When SnSb2 [#164] is calculated with r2SCAN meta-GGA, the theoretical density is 6.91 g cm⁻³, the cohesive energy per atom is 2.72 eV atom⁻¹ and the N(EF) is 0.51 per eV per atom.
We ran r2SCAN+U on MnFeO3 [C2] and found that its theoretical density is 5.19 g cm⁻³ and its E_compound − E_competing phases is 41 meV/atom. Experiment gives MnFeO3 (bixbyite, Ia-3) a density of 5.032 g/cm³ (X-ray).
When NaBaBi [#216] is calculated with GGA-PBE, the theoretical density is 4.67 g cm⁻³, the E_compound − E_competing phases is 73 meV/atom and the cohesive energy per atom is 2.55 eV atom⁻¹.
When NaCuF4 [#14] is calculated with GGA-PBE, the theoretical density is 3.20 g cm⁻³, the E_compound − E_competing phases is -48 meV/atom and the cohesive energy per atom is 3.43 eV atom⁻¹.